{"compound": "WRu4Al3 intermetallic", "space_group": "#123", "method": "PET-OMat-S (machine-learned potential)", "elastic constant C44 [GPa]": 112.7, "Poisson's ratio (Hill average)": 0.281, "longitudinal speed of sound in a polycrystal [km/s]": 6.201, "transverse speed of sound in a polycrystal [km/s]": 3.419, "elastic Debye temperature [K]": 471.3}
{"compound": "Al6 As1 N1 P4", "space_group": "#156", "method": "GFN1-xTB (tight binding)", "elastic constant C44 [GPa]": 28.23, "Poisson's ratio (Hill average)": 0.296, "Vickers hardness (empirical estimate) [GPa]": 5.045, "longitudinal speed of sound in a polycrystal [km/s]": 6.671, "transverse speed of sound in a polycrystal [km/s]": 3.591, "elastic Debye temperature [K]": 439.6}
{"compound": "ScPd5Al4 intermetallic", "space_group": "#123", "method": "PET-OMat-S (machine-learned potential)", "elastic constant C44 [GPa]": 66.60, "Poisson's ratio (Hill average)": 0.349, "longitudinal speed of sound in a polycrystal [km/s]": 5.153, "transverse speed of sound in a polycrystal [km/s]": 2.481, "elastic Debye temperature [K]": 334.9}
{"compound": "LaCoNiP2", "space_group": "I-4m2", "method": "PET-OMat-S (machine-learned potential)", "elastic constant C44 [GPa]": 44.48, "Poisson's ratio (Hill average)": 0.331, "longitudinal speed of sound in a polycrystal [km/s]": 5.004, "transverse speed of sound in a polycrystal [km/s]": 2.514, "elastic Debye temperature [K]": 332.4}
{"compound": "magnesium cadmium zinc telluride MgCdZn2Te4", "space_group": "#111", "method": "PET-MAD-S 1.6+D3(BJ) (machine-learned potential)", "elastic constant C44 [GPa]": 24.40, "Poisson's ratio (Hill average)": 0.317, "longitudinal speed of sound in a polycrystal [km/s]": 3.601, "transverse speed of sound in a polycrystal [km/s]": 1.862, "elastic Debye temperature [K]": 198.2}
{"compound": "BaAl2As2", "space_group": "R-3m", "method": "MACE-MPA-0 (machine-learned potential)", "elastic constant C44 [GPa]": 40.03, "Poisson's ratio (Hill average)": 0.257, "longitudinal speed of sound in a polycrystal [km/s]": 4.705, "transverse speed of sound in a polycrystal [km/s]": 2.690, "elastic Debye temperature [K]": 297.8}
{"compound": "BaLaIr intermetallic", "space_group": "#156", "method": "PET-MAD-S 1.6 (machine-learned potential)", "elastic constant C44 [GPa]": 12.31, "Poisson's ratio (Hill average)": 0.309, "longitudinal speed of sound in a polycrystal [km/s]": 2.624, "transverse speed of sound in a polycrystal [km/s]": 1.378, "elastic Debye temperature [K]": 136.1}
{"compound": "titanium niobium carbide TiNbC", "space_group": "#166", "method": "SevenNet-0 (machine-learned potential)", "elastic constant C44 [GPa]": 39.74, "Poisson's ratio (Hill average)": 0.307, "longitudinal speed of sound in a polycrystal [km/s]": 6.139, "transverse speed of sound in a polycrystal [km/s]": 3.238, "elastic Debye temperature [K]": 448.1}
{"compound": "magnesium gallium tin nitride MgGa2SnN4", "space_group": "#121", "method": "PET-OMAD-S (machine-learned potential)", "elastic constant C44 [GPa]": 106.6, "Poisson's ratio (Hill average)": 0.284, "longitudinal speed of sound in a polycrystal [km/s]": 6.735, "transverse speed of sound in a polycrystal [km/s]": 3.696, "elastic Debye temperature [K]": 527.3}
{"compound": "BaLi4As2", "space_group": "R-3m", "method": "PET-OMat-S (machine-learned potential)", "elastic constant C44 [GPa]": 23.35, "Poisson's ratio (Hill average)": 0.172, "longitudinal speed of sound in a polycrystal [km/s]": 4.493, "transverse speed of sound in a polycrystal [km/s]": 2.829, "elastic Debye temperature [K]": 336.5}
{"compound": "cesium lithium cadmium sulfide CsLiCdS2", "space_group": "#156", "method": "PET-MAD-S 1.6 (machine-learned potential)", "elastic constant C44 [GPa]": 21.39, "Poisson's ratio (Hill average)": 0.262, "longitudinal speed of sound in a polycrystal [km/s]": 3.890, "transverse speed of sound in a polycrystal [km/s]": 2.210, "elastic Debye temperature [K]": 246.5}
{"compound": "CaMg2Pt2 intermetallic", "space_group": "#139", "method": "MACE-MPA-0 (machine-learned potential)", "elastic constant C44 [GPa]": 22.75, "Poisson's ratio (Hill average)": 0.340, "longitudinal speed of sound in a polycrystal [km/s]": 3.802, "transverse speed of sound in a polycrystal [km/s]": 1.873, "elastic Debye temperature [K]": 227.5}
{"compound": "Al1 As1 P2 Sb2", "space_group": "#164", "method": "PET-OMAD-S (machine-learned potential)", "elastic constant C44 [GPa]": 55.64, "Poisson's ratio (Hill average)": 0.309, "longitudinal speed of sound in a polycrystal [km/s]": 4.877, "transverse speed of sound in a polycrystal [km/s]": 2.563, "elastic Debye temperature [K]": 312.4}
{"compound": "KAg2InCl6", "space_group": "R-3", "method": "PET-OMAD-S+D3(BJ) (machine-learned potential)", "elastic constant C44 [GPa]": 10.06, "Poisson's ratio (Hill average)": 0.313, "longitudinal speed of sound in a polycrystal [km/s]": 2.902, "transverse speed of sound in a polycrystal [km/s]": 1.515, "elastic Debye temperature [K]": 170.1}
{"compound": "K4CdBi2 intermetallic", "space_group": "#166", "method": "PET-OMat-S (machine-learned potential)", "elastic constant C44 [GPa]": 3.51, "Poisson's ratio (Hill average)": 0.265, "longitudinal speed of sound in a polycrystal [km/s]": 2.246, "transverse speed of sound in a polycrystal [km/s]": 1.270, "elastic Debye temperature [K]": 115.1}
{"compound": "V2WTi2 intermetallic", "space_group": "#166", "method": "SevenNet-l3i5 (machine-learned potential)", "elastic constant C44 [GPa]": 36.43, "Poisson's ratio (Hill average)": 0.426, "longitudinal speed of sound in a polycrystal [km/s]": 5.007, "transverse speed of sound in a polycrystal [km/s]": 1.794, "elastic Debye temperature [K]": 244.6}